First-principles data

formula & system & theory & remark & result \\
\hline
decomposition SiH2CH3* → SiHCH3* + H* over MnP-structured RhSi (011), Si termination, axes b < a < c & - & rev-vdW-DF2 & this method missed its lab check & forward barrier E_a,fwd, referenced to the adsorbed reactant 0.18 eV \\
gas-phase DEA channel LaBr2(NH2) + e⁻ → LaBr2⁻ + NH2 & - & PBE0-D3(BJ)//ωB97X-D3(BJ) & not checked against measurements & thermochemical threshold E_th(0 K) 2.92 eV \\
pristine Cu(111) & MoOF4 adsorbed, 0.88 nm² periodic slab model & r2SCAN+rVV10 & - & supercell dipole moment change due to adsorption, positive when the positive end points to the vacuum -0.20 e Å; work function change upon adsorption 0.43 eV; ΔE_ZPE of adsorption -0.02 eV; entropy change upon adsorption within the harmonic approximation, T = 250 °C, p = 1 bar -158 J/(mol K) \\
W(110) with adsorbed O2 and no other surface species or termination layer & coverage 0.88 per nm², reacted: split into 2 × O (on W), 1 O-O bond opened & r2SCAN+rVV10 & this method missed its lab check; other products may be lower & E_ads for reactive adsorption from the gas phase (negative if exothermic) -8.95 eV \\
amorphous Ga-Zn-O with Ga:Zn = 2:1 & Ga atom (neighbours O at 1.83, 1.84 and 1.91 Å; H at 1.55 Å; nearest metal Zn at 3.05 Å; 1.55 Å from the defect) at an O vacancy holding two H (charge 0; as two H on metals; the missing O was bonded to 3 Ga; nearest metals Ga at 1.9 Å, Ga at 2.0 Å, Ga at 2.4 Å, Ga at 3.3 Å and Ga at 3.4 Å) & HSE06 ΔSCF on r2SCAN geometries & not checked against measurements; a learned potential made the glass & Ga 2p BE shift vs. mean Ga BE of the defect-free film 0.06 eV \\
Si dangling bond (backed by three Si) with added H near the interface of HfO2/SiO2 on Si(001) (model 2) & 0.8 Å below the upper SiO2/Si(001) interface (interface 1), in the Si & r2SCAN meta-GGA & one site in one model; shallow levels aren't counted; a lower structure may be missing & stable defect charge state q from VBM to CBM of Si 0.00 e \\
aqueous cleavage of the In-O bond of In(OH)2(H2O)-OZn(OH)(H2O)2 (a cluster model of an oxide of In, Ga, Zn or Sn, such as IGZO or ITO) by oxalic acid & 3 additional explicit water molecules, 1 M etchant, alternative to the lowest pathway found, incoming group binds to the metal first & LC-ωPBE-D3(BJ)/SMD//B3LYP-D4 & this method missed its lab check; the metal has fewer neighbors than in many solids, so may react far more easily than its film; the metal may hold too few waters; ωB97M-V's barriers on metals are below measured ones; forms with a further bridge, which can be much lower, were left out & Gibbs free energy barrier at 25 °C (largest rise from the reactants or any preceding minimum) 43.2 kJ mol⁻¹ \\
H-terminated Si(100)-(2×1) (one H per dimer atom) & C atom (in C5H13O2Si; bonded to 2 H and 2 C) of the adsorbed product of the step Si-H* + Si(nPr)(OMe)3 → Si-Si(nPr)(OMe)2* + MeOH, adsorbed at an areal density of 0.85/nm² & PBEsol ΔSCF on r2SCAN+rVV10 geometries & its lab check passed, but had no case like this; the product may have lower forms & C 1s BE (vs. E_vac of the adsorbate-free surface, one-point calibration to experiment) 289.55 eV \\
amorphous In-Ga-Zn oxide (In:Ga:Zn = 4:1:1) & O atom (bonded to 2 In, 1 Ga and 1 Zn; 2.98 Å from the defect) at interstitial H (charge -1; as H on metal; nearest metals Zn at 1.6 Å, In at 1.8 Å, In at 3.0 Å, Ga at 3.2 Å and In at 3.2 Å) & HSE06 on r2SCAN geometries & such values missed their lab check; a learned potential made the glass; usually not the lowest form at this charge & electric quadrupole coupling constant C_Q of the O-17 nucleus -2.16 MHz \\
amorphous Si2N2O with 1.7 NH2, 3.4 OH and 3.4 NH per nm² & reaction O-H* + Ru(tmm)(CO)3 → O-Ru(CO)3(tmm·H)* (Ru(tmm)(CO)3 = tricarbonyl(trimethylenemethane)ruthenium) at a full inhibitor layer of (dimethylamino)trimethylsilane (bound by SiMe3(NMe2) + H* → SiC3H9* + C2H7N; 2.5 per nm²), less one molecule per cell,, 1.18 nm² cell, gas at 10 Pa & transition-state theory on ωB97M-V//r2SCAN+rVV10 & not checked against measurements; its edge-sharing tetrahedra may be unusually reactive; one patch of a glass that a learned potential made; the slab has a lower form; with estimated vibrations & log10 of the surface reaction rate constant relative to the adsorbed state, k in s⁻¹, T = 250 °C -9.5 \\
reactant complex of the gas-phase reaction HfCpCl3 + SiH3NHSiH3 → Hf(N(SiH3)2)CpCl2 + HCl & singlet; second reactant: a molecular model of an imide bridge; surface modeled: silicon nitride & ωB97M-V//ωB97X-D3(BJ) & not checked against measurements & 298 K enthalpy referenced to the isolated reactants -36.0 kJ mol⁻¹ \\
Ru(0001)-p(2×2)-O (θ = 1/4, hcp sites) & Si atom (in HISi; bonded to H and I, and to O and Ru of the surface) of reacted SiH2I2 (split into HISi (on O and Ru), H (on Ru) and I (on Ru)), adsorbed at an areal density of 0.99/nm² & RPBE ΔSCF on r2SCAN+rVV10 geometries & its lab check passed, but had no case like this; other products may be lower & Si 2p3/2 core-electron binding energy (CEBE) from E_F on a scale anchored to one measured line 100.05 eV \\